Simulation summary

Q: What does DFT-r2SCAN give for tetragonal NiZnGa (No. 131)?
A: The heat of formation is -0.28 eV atom⁻¹.

Q: What does SevenNet-0 (machine-learned potential) give for tetragonal Zn3InO4 (No. 121)?
A: The heat of formation is -1.33 eV atom⁻¹.

Task: estimate the DFT-PBEsol result for orthorhombic Ba2SrS3 (No. 71).
Answer: heat of formation -2.16 eV atom⁻¹

Q: What does SevenNet-l3i5 (machine-learned potential) give for tetragonal LiRb2TeF (No. 123)?
A: The heat of formation is -1.51 eV atom⁻¹.

Task: estimate the BLYP result for CaIn4BiSb (Cm) (remark: doubtful: it includes the strain energy of another functional's geometry).
Answer: heat of formation -0.09 eV atom⁻¹

Task: estimate the DFT-r2SCAN result for orthorhombic Zr3Ru6SnGe2 (No. 71).
Answer: heat of formation -0.65 eV atom⁻¹

Task: estimate the MACE-MPA-0 (machine-learned potential) result for cubic MgAg4Sn (No. 216).
Answer: heat of formation -0.04 eV atom⁻¹

Task: estimate the r²SCAN+rVV10 result for monoclinic SnGe3SeTe3 (No. 6).
Answer: heat of formation -0.10 eV atom⁻¹

Q: What does rVV10 give for monoclinic ZrTiTe6 (No. 6)?
A: The heat of formation is -0.54 eV atom⁻¹.

Task: estimate the PET-OMat-S (machine-learned potential) result for orthorhombic LaRuC2 (No. 38).
Answer: heat of formation -0.21 eV atom⁻¹

Task: estimate the PBEsol+D3 result for Sn6SiGe3 (R3m) (remark: doubtful: it includes the strain energy of another functional's geometry).
Answer: heat of formation 0.06 eV atom⁻¹

Q: What does SevenNet-l3i5 (machine-learned potential) give for cubic AgZnGe (No. 216)?
A: The heat of formation is 0.16 eV atom⁻¹.

Task: estimate the SCAN result for rhombohedral LiRhS2 (No. 166) (remark: doubtful: it includes the strain energy of another functional's geometry).
Answer: heat of formation -0.96 eV atom⁻¹

Task: estimate the MS0 result for orthorhombic Zr2AgIn (No. 65).
Answer: heat of formation -0.30 eV atom⁻¹

Task: estimate the DFT (LDA) result for rhombohedral CdSnSeTe (No. 160).
Answer: heat of formation -0.21 eV atom⁻¹

Q: What does DFT-HSE06 give for monoclinic In4NSb2As (No. 8)?
A: The heat of formation is 0.00 eV atom⁻¹.